According to DD-PBE0 on HSE06 geometries, Ca_Al–Si_Al in corundum (Al₂O₃) (charge -1, spin 1/2, about C1 symmetry, nucleus: Ca with 6 O at 2.06 to 2.29 Å, part of the defect, 3.1 Å from the atom with the most spin) (remark: this charge is never the stable one) has a quadrupole coupling eQVzz/h of ⁴³Ca of -4.29 MHz and a net spin on the atom (in its Voronoi cell) of 0.000 electrons.